Calculated properties

Within r2SCAN+D3(BJ), a free-standing 2D crystal of NbMo2Se6 is found to have an ionization potential of 5.6 eV.
A (10-11)-oriented surface of MgBe2P2 in No. 164 (14.0 Å film) was studied in DFT-LDA, where its ionization potential equals 4.5 eV.